DFT results

crystal & space group & case & method & substitution energy E$_{sub}$ [eV] \\
\hline
Zn2SnGeN4 & Pc & Sb substituting for Ge, 1 in 4 & PBE & 2.42 \\